Formula & Symmetry & System & Functional & Result \\
\hline
monoclinic Ta2CuPdAl2 & C2/m, no. 12 & - & HISS & electronic density of states near the Fermi level (within about 0.2 eV) 0.417 states/eV per atom \\
tetragonal CaPdNiP2 & I-4m2, no. 119 & +1.2% [001] uniaxial strain & DFT (LDA) & electronic density of states near the Fermi level (within about 0.2 eV) 0.443 states/eV per atom \\
ScCuZnAl & F-43m & - & DFT-PBEsol & electronic density of states near the Fermi level (within about 0.2 eV) 0.286 states/eV per atom; average vF 8.103 10⁵ m/s; polycrystalline shear modulus in the Voigt-Reuss-Hill approximation 52.35 GPa; VRH-averaged elastic modulus E 135.1 GPa; elastic constant C11 146.7 GPa; elastic constant C12 87.32 GPa \\
orthorhombic V2Ni2PtPd & Pmm2, no. 25 & biaxially strained by -0.5% in the (100) plane & DFT-r2SCAN & electronic density of states near the Fermi level (within about 0.2 eV) 0.805 states/eV per atom; energy difference ΔE with respect to the unstrained lattice 0.780 meV/atom; avg. in-plane stress (+ = tension) -2.013 GPa \\
hexagonal VGe2 & P6222, no. 180 & - & DFT-PBEsol & electronic density of states near the Fermi level (within about 0.2 eV) 0.625 states/eV per atom \\
hexagonal BaLaCu4 & P6/mmm, no. 191 & at the lattice parameters of BaLaZn4 & DFT-PBEsol & electronic density of states near the Fermi level (within about 0.2 eV) 0.568 states/eV per atom; directionally averaged bare plasma frequency 3.638 eV; ħω_p,ab 4.237 eV; Drude plasma energy ħω_p along the c axis 1.951 eV; direction-averaged ρλ 18.30 10⁻¹⁶ Ω m²; basal-plane ρλ 14.09 10⁻¹⁶ Ω m² \\
tetragonal Ta3In & P4/mmm, no. 123 & - & DFT-r2SCAN & electronic density of states near the Fermi level (within about 0.2 eV) 0.530 states/eV per atom; average vF 3.993 10⁵ m/s \\
trigonal Ti2CCl2 & P-3m1, no. 164 & - & DFT (LDA) & electronic density of states near the Fermi level (within about 0.2 eV) 0.334 states/eV per atom \\
orthorhombic BaRhO2 & Cmcm, no. 63 & - & DFT-HSE06 & electronic density of states near the Fermi level (within about 0.2 eV) 0.362 states/eV per atom \\
Ir2In3 & P-3m1 & - & DFT-PBEsol & electronic density of states near the Fermi level (within about 0.2 eV) 0.593 states/eV per atom; polycrystalline shear modulus in the Voigt-Reuss-Hill approximation 54.18 GPa; VRH-averaged elastic modulus E 145.2 GPa; elastic constant C11 219.0 GPa; elastic constant C12 120.9 GPa; elastic constant C13 100.8 GPa \\
tetragonal Cu3Ir & I4/mmm, no. 139 & - & HSEsol & electronic density of states near the Fermi level (within about 0.2 eV) 0.253 states/eV per atom; average vF 3.215 10⁵ m/s \\
cubic RuRhAl2 & Fm-3m, no. 225 & - & r²SCAN+rVV10 & electronic density of states near the Fermi level (within about 0.2 eV) 0.258 states/eV per atom; average vF 8.958 10⁵ m/s; directionally averaged bare plasma frequency 6.509 eV; direction-averaged ρλ 10.86 10⁻¹⁶ Ω m² \\
rhombohedral SnSi4 & R-3m, no. 166 & at the lattice parameters of GeSi4 & SCAN & electronic density of states near the Fermi level (within about 0.2 eV) 0.053 states/eV per atom \\
orthorhombic ScRhZnAu & Pmmm, no. 47 & - & HSEsol & electronic density of states near the Fermi level (within about 0.2 eV) 0.366 states/eV per atom; average vF 6.180 10⁵ m/s \\
cubic ErAuCu4 & F-43m, no. 216 & - & DFT-PBEsol & electronic density of states near the Fermi level (within about 0.2 eV) 1.389 states/eV per atom; spin polarization near the Fermi level -56.52 %; maximum atom-resolved spin moment 2.594 Bohr magnetons \\
orthorhombic OsB2 & - & biaxially strained by +1% in the (001) plane & TPSS & electronic density of states near the Fermi level (within about 0.2 eV) 0.205 states/eV per atom; energy difference ΔE with respect to the unstrained lattice 3.695 meV/atom; avg. in-plane stress (+ = tension) 6.517 GPa \\